{"compound": "tetragonal CeSc₂In₃", "space_group": "P4/mmm", "method": "PBEsol+U", "density of electronic states g(E) within roughly 0.2 eV on either side of the Fermi level [states/eV per atom]": 1.634}
{"compound": "hexagonal Ba₆AlSbAs", "space_group": "P6̄", "method": "PBEsol", "density of electronic states g(E) within roughly 0.2 eV on either side of the Fermi level [states/eV per atom]": 0.807}
{"compound": "monoclinic ordered Hf₀.₅Zr₁.₅NiGeSi", "space_group": "Cm", "system": "-4.5% biaxial strain parallel to (010)", "method": "PBEsol", "remark": "doubtful: the average over energy may be far from the value at the Fermi level itself, and can even change the other way", "density of electronic states g(E) within roughly 0.2 eV on either side of the Fermi level [states/eV per atom]": 0.456}
{"compound": "rhombohedral SrCu", "space_group": "R3̄m", "method": "PBEsol+D3(BJ)", "density of electronic states g(E) within roughly 0.2 eV on either side of the Fermi level [states/eV per atom]": 0.565, "average Fermi velocity [10⁵ m/s]": 4.933}
{"compound": "orthorhombic TiVCr₂N₄", "space_group": "Pmmm", "system": "external pressure of 2 GPa", "method": "PBEsol", "remark": "doubtful", "density of electronic states g(E) within roughly 0.2 eV on either side of the Fermi level [states/eV per atom]": 0.492, "degree of spin polarisation around EF [%]": -13.05, "maximum atom-resolved spin moment [μ_B]": 2.208}
{"compound": "tetragonal InCuFe₂S₄", "space_group": "I4̄2m", "system": "+0.75% biaxial strain parallel to (001)", "method": "PBEsol", "density of electronic states g(E) within roughly 0.2 eV on either side of the Fermi level [states/eV per atom]": 0.847, "maximum atom-resolved spin moment [μ_B]": 2.701, "E_strained − E_unstrained [meV/atom]": 0.295, "direction-averaged in-plane stress σip (positive for tension) [GPa]": 0.493}
{"compound": "rhombohedral Ni₂CoTaO₆", "space_group": "R3", "method": "r2SCAN", "remark": "doubtful: the run may have ended in a false, metastable or unconverged electronic or spin state", "density of electronic states g(E) within roughly 0.2 eV on either side of the Fermi level [states/eV per atom]": 0.416, "degree of spin polarisation around EF [%]": -96.65}
{"compound": "hexagonal Mn₆NiBi₂", "space_group": "P6̄2m", "system": "-1% biaxial strain parallel to (101̄0)", "method": "r2SCAN", "density of electronic states g(E) within roughly 0.2 eV on either side of the Fermi level [states/eV per atom]": 0.255, "maximum atom-resolved spin moment [μ_B]": 4.127, "E_strained − E_unstrained [meV/atom]": 0.992, "direction-averaged in-plane stress σip (positive for tension) [GPa]": -0.805}
{"compound": "HgO", "space_group": "Pm-3m", "system": "on the lattice of CdO", "method": "PBEsol", "density of electronic states g(E) within roughly 0.2 eV on either side of the Fermi level [states/eV per atom]": 0.499, "average Fermi velocity [10⁵ m/s]": 2.057}
{"compound": "PdCu2Te6", "space_group": "P-31m", "system": "+1.5% biaxial strain in the (0001) plane, other dimensions held", "method": "r2SCAN-L", "density of electronic states g(E) within roughly 0.2 eV on either side of the Fermi level [states/eV per atom]": 0.554}
{"compound": "orthorhombic Ag₃Al₅", "space_group": "Pmmm", "system": "using the Ag₃Sn₅ cell parameters", "method": "r2SCAN+SOC", "density of electronic states g(E) within roughly 0.2 eV on either side of the Fermi level [states/eV per atom]": 0.414}
{"compound": "monoclinic ordered TaCoSi₀.₅Ge₀.₅", "space_group": "Pm", "system": "using the Ta₂Pt₂SiGe cell parameters", "method": "HISS", "density of electronic states g(E) within roughly 0.2 eV on either side of the Fermi level [states/eV per atom]": 0.494}
{"compound": "alpha′-Ag3In", "space_group": "Pm-3m", "method": "PBEsol", "density of electronic states g(E) within roughly 0.2 eV on either side of the Fermi level [states/eV per atom]": 0.295, "average Fermi velocity [10⁵ m/s]": 12.24}
{"compound": "hcp Co", "space_group": "P6₃/mmc", "system": "uniaxial [11̄00] strain of -2.4%, laterally clamped", "method": "HISS", "density of electronic states g(E) within roughly 0.2 eV on either side of the Fermi level [states/eV per atom]": 0.471, "degree of spin polarisation around EF [%]": -58.78, "maximum atom-resolved spin moment [μ_B]": 2.085, "measured": "unstrained Co (P63/mmc): ordered moment = 1.72 μB (for Co, 0 K, neutron diffraction)"}
{"compound": "hexagonal Zr₂PbP", "space_group": "P6₃/mmc", "method": "HSE06", "density of electronic states g(E) within roughly 0.2 eV on either side of the Fermi level [states/eV per atom]": 0.610}
{"compound": "PuRh3", "space_group": "Pm-3m", "system": "+3.6% biaxial strain in the (111) plane, other dimensions held", "method": "HSE06", "remark": "doubtful: the cells may be in different spin or electronic states, so their differences needn't come from the stated change", "density of electronic states g(E) within roughly 0.2 eV on either side of the Fermi level [states/eV per atom]": 0.835, "average Fermi velocity [10⁵ m/s]": 3.974, "E_strained − E_unstrained [meV/atom]": -29.67, "direction-averaged in-plane stress σip (positive for tension) [GPa]": 13.07}
{"compound": "trigonal Ta₄Nb₂C₃", "space_group": "P3m1", "method": "HISS+SOC", "density of electronic states g(E) within roughly 0.2 eV on either side of the Fermi level [states/eV per atom]": 0.140}
{"compound": "monoclinic Te₃Se₄", "space_group": "C2/m", "method": "LDA", "density of electronic states g(E) within roughly 0.2 eV on either side of the Fermi level [states/eV per atom]": 0.257}
{"compound": "hexagonal Ta₄AuC₂As", "space_group": "P6̄m2", "system": "-0.8% biaxial strain parallel to (0001)", "method": "TM", "density of electronic states g(E) within roughly 0.2 eV on either side of the Fermi level [states/eV per atom]": 0.420, "E_strained − E_unstrained [meV/atom]": 1.494, "direction-averaged in-plane stress σip (positive for tension) [GPa]": -1.816}
{"compound": "SrCu2GeSb2", "space_group": "P-3m1", "method": "vdW-DF-C09", "density of electronic states g(E) within roughly 0.2 eV on either side of the Fermi level [states/eV per atom]": 0.121}
{"compound": "VCu2", "space_group": "Immm", "method": "HSE06", "density of electronic states g(E) within roughly 0.2 eV on either side of the Fermi level [states/eV per atom]": 0.220, "average Fermi velocity [10⁵ m/s]": 5.724}
{"compound": "monoclinic LaPtAu₂", "space_group": "C2/c", "system": "external pressure of 4.5 GPa", "method": "N12-SX", "density of electronic states g(E) within roughly 0.2 eV on either side of the Fermi level [states/eV per atom]": 0.352}
{"compound": "TiS", "space_group": "P-6m2", "system": "+2.4% biaxial strain in the (11-20) plane, other dimensions held", "method": "PBEsol", "density of electronic states g(E) within roughly 0.2 eV on either side of the Fermi level [states/eV per atom]": 0.185, "average Fermi velocity [10⁵ m/s]": 2.068, "E_strained − E_unstrained [meV/atom]": 19.37, "direction-averaged in-plane stress σip (positive for tension) [GPa]": 8.640}
{"compound": "rhombohedral NbMoN₂", "space_group": "R3̄m", "system": "external pressure of 12 GPa", "method": "r2SCAN", "density of electronic states g(E) within roughly 0.2 eV on either side of the Fermi level [states/eV per atom]": 0.636, "average Fermi velocity [10⁵ m/s]": 5.535}